transition-state theory on r²SCAN+rVV10 run on porous organosilicate glass (SiCOH) with a CH3:Si ratio of 2:3 (Si27C18O45H54 model), reaction Si-O + HBr → Si-Br + H-O of one molecule with one Si-O bond, scission of a representative 1.62 Å bond, with 4 O around the attacked silicon and 2 Si subtending 141° at the leaving oxygen (remark: not checked against measurements; the glass is a bond-switching model; rough, as the saddle's unstable mode wasn't resolved; no tunnelling or back reaction) finished: log10 of the prefactor in s⁻¹ (including the zero-point term, 900 °C) = 11.4
transition-state theory on r²SCAN+rVV10 run on hydrogenated amorphous silicon carbonitride (SiCN:H) with 39% H (modelled as Si36N22C28H54), reaction Si-N + NH3 → Si-NH2 + H-N of one molecule with one Si-N bond, at one 1.77 Å bond picked as typical, with the attacked Si bonded to 1 N and 3 C, and the leaving N to 3 Si at angles of 113° and 119° to the bond (remark: not checked against measurements; the glass is a bond-switching model; rough, as the saddle's unstable mode wasn't resolved; no tunnelling or back reaction) finished: log10 of the prefactor in s⁻¹ (including the zero-point term, 25 °C) = 10.4, log10 of the rate constant in s⁻¹ (once the molecule is beside the bond, 400 °C) = -6.7, log10 of the rate per bond in s⁻¹ (in equilibrium with the gas at 1 bar, 400 °C) = -9.3, log10 of the prefactor in s⁻¹ (including the zero-point term, 400 °C) = 10.3, log10 of the rate constant in s⁻¹ (once the molecule is beside the bond, 900 °C) = 0.5, log10 of the rate per bond in s⁻¹ (in equilibrium with the gas at 1 bar, 900 °C) = -3.1
transition-state theory on r²SCAN+rVV10 run on hydrogenated amorphous silicon carbide (a-SiC:H, 42 at.% H, Si40C44H60 cell), reaction Si-C + NH3 → Si-NH2 + H-C of one molecule with one Si-C bond, attack at Si in 4-fold C coordination, breaking a typical 1.9 Å bond to C, which has 2 H and 2 Si nearest neighbors and bond angles of 106°, 108° and 109° with that bond (remark: not checked against measurements; the glass is a bond-switching model; no tunnelling or back reaction) finished: log10 of the prefactor in s⁻¹ (including the zero-point term, 900 °C) = 12.6
transition-state theory on r²SCAN+rVV10 run on amorphous-phase Hf2Si2O5N2, reaction Hf-N + NH3 → Hf-NH2 + H-N of one molecule with one Hf-N bond, single typical site: bond length 2.38 Å, Hf under attack with 4 O and 2 N neighbors, departing N with 2 Si and 2 Hf neighbors and angles to the bond of 94°, 96° and 141° (remark: not checked against measurements; a learned potential made the glass; other bonds change too; the highest of 2 saddles; no tunnelling or back reaction) finished: log10 of the prefactor in s⁻¹ (including the zero-point term, 25 °C) = 13.7, log10 of the prefactor in s⁻¹ (including the zero-point term, 400 °C) = 13.2, log10 of the prefactor in s⁻¹ (including the zero-point term, 900 °C) = 13.1